crystal, system, theory, remark, ²⁷Al isotropic hyperfine coupling constant [MHz], axial part b of the aluminum-27 hyperfine interaction (A∥ = A_iso + 2b) [MHz]
wurtzite AlN, "Sc-Li pair (ScAl–LiAl), charge +1, spin 3/2, about Cs symmetry, nucleus: Al with 4 N at 1.85 to 1.91 Å, 1.91 Å from the atom with the most spin, mean of 2 alike", r²SCAN on HSE06 geometries, the isotropic part lacks core polarization, -8.47, 0.38